Computed values

With r²SCAN + Boltzmann transport with a constant relaxation time, we obtain for tetragonal BLaNNi (#129) (r²SCAN geometry) (remark: this method missed its lab check on Hall coefficients for a constant mean free path) an ordinary low-field Hall coefficient R<sub>H</sub> for B ∥ a at 295 K (negative for electrons) of -2.10 ×10⁻¹⁰ m³/C, a normal Hall coefficient at 295 K in a weak magnetic field parallel to c (negative for n-type conduction) of -0.594 ×10⁻¹⁰ m³/C and an orientationally averaged weak-field ordinary Hall coefficient at 295 K of -1.60 ×10⁻¹⁰ m³/C.
Calculations on a Ti atom (bonded to 4 Br, and to N of the surface) of intact adsorbed TiBr4 on β-Si3N4(0001) with 6.0 NH2 and 6.0 NH per nm² (coverage 0.67 per nm²) with r²SCAN on r²SCAN+rVV10 geometries yield a ground-state QTAIM charge of Ti of 1.93 e.
Calculations on the gas-phase dissociative electron attachment e⁻ + Si(nBu)F3 → SiF3⁻ + nBu with B2GP-PLYP-D3(BJ)//ωB97X-D3(BJ) (remark: not checked against measurements) yield a minimum energy thermochemically required for the reaction at 0 K of 1.84 eV.
Calculations on a Zn atom (neighbours O at 1.99, 2.06, 2.09 and 2.44 Å; H at 1.71 Å; nearest metal Zn at 2.85 Å; 1.71 Å from the defect) at interstitial H (charge -1; as H on metal; nearest metals Zn at 1.7 Å, In at 1.9 Å, In at 2.8 Å, Zn at 3.0 Å and Zn at 3.2 Å) in amorphous 3:1:2 indium-gallium-zinc oxide with r2SCAN meta-GGA (remark: such values missed their lab check; a learned potential made the glass; usually not the lowest form at this charge; includes a lasting rearrangement of the glass) yield a zinc-67 quadrupolar coupling C_Q of -13.3 MHz and a quadrupolar asymmetry parameter η<sub>Q</sub> of 0.10.
Calculations on a surface Si atom (bonded to 3 O, and to O of the adsorbate; 3.8 Å below the adsorbate-free surface's top heavy atom) beside adsorbed atomic O on α-cristobalite SiO2(101) with 2.4 OSiMe3 and 2.4 OH per nm² (coverage 0.61 per nm²) with HSE06 ΔSCF on r²SCAN+rVV10 geometries (remark: its lab check passed, but had no case like this; one of several forms of this termination; at best metastable, as a reacted form is lower; a bond of the surface opens) yield a Si 2p3/2 binding energy (referenced to the vacuum level of the adsorbate-free surface, calibrated to one measured line) of 107.87 eV and a binding energy offset of the silicon 2p3/2 photoemission peak from the substrate's own peak of 0.00 eV.
With transition-state theory on optB88-vdW//r²SCAN+rVV10, we obtain for bis(acetylacetonato)dicarbonylruthenium adsorbed on clean W(110) (A = 1.48 nm² per cell) (remark: not checked against measurements; crowded by its periodic images; the adsorbed molecule has a nearly broken bond) an E<sub>a</sub>(molecular desorption, 250 °C) in the Arrhenius rate law of 4.94 eV, a base-10 logarithm of the rate constant for desorption of the intact molecule in s⁻¹ at 150 °C of -36.2, a base-10 logarithm of the rate constant for desorption of the intact molecule in s⁻¹ at 250 °C of -24.9, a base-10 logarithm of the rate constant for desorption of the intact molecule in s⁻¹ at 350 °C of -17.3 and a base-10 logarithm of the rate constant for desorption of the intact molecule in s⁻¹ at 450 °C of -11.8.
With r2SCAN meta-GGA, we obtain for the jump of one host Ni atom into a neighboring Ni vacancy in cubic Ni<sub>3</sub>Si (#221) (2.45 Å hop along (0.5, 0, 0.5) in fractional coordinates) (remark: not checked against measurements; not relaxed in its magnetic state) a migration energy E<sub>m</sub> of 1.14 eV.
Calculations on the gas-phase ion-pair formation e⁻ + tBu-amd → (CH3)2CNC(CH3)NC(CH3)3⁺ + CH3⁻ + e⁻ (parent molecule: the neutral radical of the N,N'-di-tert-butylacetamidinato ligand) with PBE0-D3(BJ)//ωB97X-D3(BJ) (remark: not checked against measurements) yield a minimum energy thermochemically required for the reaction at 0 K of 8.30 eV.
Calculations on N in place of one Ta atom 3.7 Å below the N-terminated ε-TaN(10-11) surface (nitrogen relaxes away from the ideal site) with r²SCAN+rVV10 on rescaled rev-vdW-DF2 geometries (remark: the same calculation in rev-vdW-DF2 missed its lab check on pure metals; metastable, as a structure with a displaced host atom lies over 1 eV lower) yield a substitution energy of N for Ta (N referenced to gas-phase NH<sub>3</sub> minus 3/2 H<sub>2</sub>, Ta to solid Ta) of 7.18 eV.
Calculations on H<sub>2</sub>O(ads) → OH(ads) + H(ads) on the Ru(10-11) surface with harmonic transition-state theory on optB88-vdW//rev-vdW-DF2 (remark: the same calculation in rev-vdW-DF2 missed its lab check on barriers) yield a lg(k<sub>fwd</sub>/s⁻¹) at 200 °C of 6.7, a lg(k<sub>fwd</sub>/s⁻¹) at 300 °C of 7.6, a lg(k<sub>fwd</sub>/s⁻¹) at 400 °C of 8.3, a log10 of the site-normalized backward rate constant in s⁻¹ at unit coverages, 300 °C of 1.3 and a log10 γ at 300 °C, γ = reaction probability per gas-surface collision of -1.9.
With B2GP-PLYP-D3(BJ)//ωB97X-D3(BJ), we obtain for gaseous OF (name: oxygen monofluoride) (remark: not checked against measurements) a vertical IP of 13.05 eV, a vertical electron affinity of 1.76 eV and a vertical photodetachment energy of the anion of 2.64 eV.
Calculations on a Ga atom (bonded to 4 O at 1.81 to 1.90 Å) (the higher in coupling of 2 such) in amorphous InGaZnO4 (defect-free, quenched sample 5) with r2SCAN meta-GGA (remark: such values missed their lab check; a learned potential made the glass) yield a ⁷¹Ga quadrupole coupling constant (C_Q) of 17.3 MHz and a quadrupolar asymmetry parameter η<sub>Q</sub> of 0.78.
Calculations on the etch step (*Si)3Si(CH3) + HF(g) → (*Si)2SiF(CH3) + *SiH (HF breaking the Si-Si back bond) on CH<sub>3</sub>-functionalized silicon (111) with a single Si-CH<sub>3</sub> bond at each outermost atom (simulation cell of 1.15 nm²) with r²SCAN+rVV10 yield a Si–F distance of the newly created bond at the product geometry of 1.65 Å and a Si–H distance of the newly created bond at the product geometry of 1.50 Å.
Calculations on an isolated system of one neutral fluorine atom and one neutral arsenic atom (lowest-energy state found, with respect to the isolated atoms) with scalar-relativistic PBE0 (remark: not checked against measurements) yield an E<sub>int</sub> at R = 0.45 Å of 816.5 eV, an E<sub>int</sub> at R = 0.5 Å of 599.1 eV, an E<sub>int</sub> at R = 0.6 Å of 343.0 eV, an E<sub>int</sub> at R = 0.7 Å of 207.2 eV, an E<sub>int</sub> at R = 0.8 Å of 122.0 eV and an E<sub>int</sub> at R = 0.9 Å of 69.18 eV.
Calculations on the aqueous cleavage of the Si-O bond of Si(OH)2-O in the ring Si(OH)2O(Si(OH)2O)2 (a cluster model of strained SiO2) by water (competing associative path, not the lowest found, 3 extra explicit waters, pure water) with PBE0-D3(BJ)/SMD//B3LYP-D4 (remark: this method missed its lab check) yield a ΔG‡ at 25 °C (maximum rise in G from the reactants or any prior minimum) of 104.9 kJ/mol.
Calculations on CO-covered Si-terminated CoSi<sub>2</sub>(111) (in-plane cell area 1.12 nm²) with rev-vdW-DF2 yield a work function of the adsorbate-covered surface at 12.6 per nm² of 5.56 eV and a mean Bader charge per adsorbate at 12.6 per nm² of -0.49 e.
Calculations on the conversion of Mo(NH<sub>2</sub>)I<sub>2</sub>* and H* to Mo(NH<sub>2</sub>)I* and HI* on the mixed Mo–N termination of β-Mo<sub>2</sub>N(001) with harmonic transition-state theory on optB88-vdW//rev-vdW-DF2 (remark: the same calculation in rev-vdW-DF2 missed its lab check on barriers; the program warned about an electronic state; the barrier may be far too high, as the path may not begin at the reactant's lowest pose; probably too high; only an estimate, as no saddle converged) yield a log10 of the forward rate constant in s⁻¹ at 200 °C, per site at unit coverages of -11.4, a log10 of the forward rate constant in s⁻¹ at 300 °C, per site at unit coverages of -6.9, a log10 of the forward rate constant in s⁻¹ at 400 °C, per site at unit coverages of -3.7 and a log10 of the site-normalized backward rate constant in s⁻¹ at unit coverages, 300 °C of 8.4.
Calculations on O interstitial in an amorphous In-Zn mixed oxide (In:Zn = 2:1 by moles of metal) (at a site where it rests at charge 0 as a peroxide ion, with O bonded to In at 2.07 Å, In at 2.37 Å, and O bonded to Zn at 2.02 Å, In at 2.26 Å, In at 2.28 Å, Fermi level at the conduction band minimum, against ½O2) with HISS (remark: a learned potential made the glass; not checked against measurements, and a related check on crystals missed; one site in one model; includes a lasting rearrangement of the glass) yield a defect formation energy, q = -2 of -1.41 eV.
Calculations on the gas-phase ion-pair formation e⁻ + Mo(SiMe3)F5 → Mo(SiMe3)F4⁺ (rearranged) + F⁻ + e⁻ with ωB97M-V//ωB97X-D3(BJ) (remark: not checked against measurements; the neutral has a lower form) yield a minimum energy thermochemically required for the reaction at 0 K of 6.98 eV.
Calculations on the aqueous conversion of [Ti(PO4)(OH)3(H2O)]²⁻ (distorted octahedral, singlet, ligand bound by 2 phosphoryl O) to [TiO(HPO4)(OH)2]²⁻ (square pyramidal, singlet, ligand bound by 2 phosphoryl O, protonated at phosphoryl O) (balanced by liquid water; ligand, in any protonation state: phosphate) with LC-ωPBE-D3(BJ)/SMD//B3LYP-D4 with no outer waters (remark: not checked against measurements) yield a standard Gibbs free energy change at 25 °C of -7.9 kJ/mol.
With HSE06 hybrid DFT, we obtain for a vacancy on the Ga sublattice (V<sub>Ga</sub>) in wurtzite GaN (#186) (charge -1, spin 1, about Cs symmetry, nucleus: Ga with 4 N at 1.87 to 2.01 Å, 4.68 Å from the atom with the most spin) (remark: the isotropic part lacks core polarization) a Fermi contact term for ⁶⁹Ga of -5.81 MHz and a b(⁶⁹Ga) (axial hf term, A∥ = a + 2b) of 0.45 MHz.
Calculations on the gas-phase dissociative ionization e⁻ + SiH(OEt) → Si(OEt)⁺ + H + 2 e⁻ with PBE0-D3(BJ)//ωB97X-D3(BJ) (remark: not checked against measurements) yield a minimum energy thermochemically required for the reaction at 0 K of 9.24 eV.
Calculations on gaseous W(CO)2(N2) (name: dicarbonyl(dinitrogen)tungsten) with B2GP-PLYP-D3(BJ)//ωB97X-D3(BJ) yield a triplet energy relative to the singlet (without ZPE) of 0.57 eV.
With r²SCAN+rVV10//rev-vdW-DF2, we obtain for SiHCl<sub>3</sub>(ads) → SiHCl<sub>2</sub>(ads) + Cl(ads) on the Mo(111) surface (remark: the same calculation in rev-vdW-DF2 missed its lab check; it probably has a faster way to split; the saddle is mainly another motion than the bond's breaking) an activation energy (E<sub>a</sub>) relative to the adsorbed reactant state of 0.19 eV and an E<sub>TS</sub> relative to the gas-phase reactant of -0.64 eV.
Calculations on SiHCl3 adsorbed on Si-terminated IrSi(011) (axes b < a < c) with RPBE//rev-vdW-DF2 (remark: the same calculation in rev-vdW-DF2 missed its lab check) yield an adsorption energy ΔE<sub>ads</sub> (exothermic negative) of 0.25 eV and a formation energy E<sub>f</sub> with respect to gaseous HCl, SiH<sub>4</sub> and H<sub>2</sub> of -1.89 eV.
Calculations on rutile TiO2 with 1 Ba for Ti and 2 Ta for Ti in 16 formula units (lowest arrangement found, stress-free, space group P1, the ideal rutile cell's axes a ≤ b) with PBEsol on r²SCAN+rVV10 geometries (remark: not checked against measurements; the rutile cell is partly reconstructed; the rutile cell can't hold a distortion that may lower it) yield an average barium Born charge along a of 2.85 e, a mean Born effective charge Z*<sub>bb</sub> of Ba of 2.99 e, an average Born effective charge of Ba along the c axis of 3.41 e, an average oxygen Born charge along a of -2.86 e, a mean Born effective charge Z*<sub>bb</sub> of O of -2.92 e and an average Born effective charge of O along the c axis of -3.44 e.
With ωB97M-V/C-PCM//B3LYP-D4, we obtain for the Si(NH<sub>2</sub>)(OSiH<sub>3</sub>)<sub>2</sub>(NHSiH<sub>3</sub>) + H<sub>2</sub>O reaction yielding SiH<sub>3</sub>(NH<sub>2</sub>) + Si(OH)(NH<sub>2</sub>)(OSiH<sub>3</sub>)<sub>2</sub> in water (undissociated solutes at 1 mol L⁻¹ in pure water, no explicit solvent molecules) (remark: checked against only a few measurements) a free energy of reaction ΔG<sub>r</sub> (T = 25 °C) of -37.7 kJ/mol.
With r²SCAN+rVV10//rev-vdW-DF2, we obtain for the reaction Mo(N(CH3)2)4* → Mo(N(CH3)2)3* + N(CH3)2* on Si-terminated tetragonal MoSi2(112) (remark: this method puts whole depositions too far uphill) a surface reaction energy ΔE, each adsorbate in its own cell of -4.15 eV.
Calculations on a Cr-on-Hf substitution (Cr<sub>Hf</sub>) in monoclinic HfO<sub>2</sub> (#14) (spin magnetic moments of 1 and 2 μB in charge states +1 and 0, respectively) with HISS (remark: such values missed their lab check) yield an emission linewidth at 0 K for electron capture by the +1 charge state of 0.58 eV.
With r²SCAN+rVV10, we obtain for rutile TiO<sub>2</sub> ((111) film, 0% biaxial strain, space group P42/mnm, ideal rutile axes with a ≤ b) (remark: this method missed its lab check; r2SCAN+rVV10 missed a lab check of how strain shifts anatase's soft mode; undoped rutile TiO2 comes out much too soft) a soft TO mode frequency for E ∥ a of 110 cm^-1, an ω<sub>soft</sub> (E ∥ b) of 110 cm^-1, a c-axis soft-mode frequency of 107 cm^-1, a soft-mode fraction of the ionic dielectric constant along a of 0.49, a soft-mode fraction of the ionic dielectric tensor component ε<sub>ion</sub>,bb of 0.49 and a relative contribution of the soft mode to the lattice dielectric constant along c of 1.
Calculations on H interstitial in an amorphous In-Ga mixed oxide (In:Ga = 2:1 by moles of metal) with DD-PBE0 + transition-state theory with r²SCAN prefactors (remark: a learned potential made the glass; the activation energy is too high, to judge by measurements) yield a standard deviation across samples of the Arrhenius activation energy of defect diffusion, charge state +1, 100 to 400 °C of 0.13 eV.
Calculations on a C atom (bonded to H and 2 C, and to Cu of the surface; one of 4 alike) of intact adsorbed CpH on clean Cu(111) (areal coverage of 1.14 per square nanometer) with PBEsol ΔSCF on r²SCAN+rVV10 geometries (remark: its lab check passed, but had no case like this) yield a BE(C 1s) relative to the Fermi edge with single-line experimental calibration of 284.15 eV.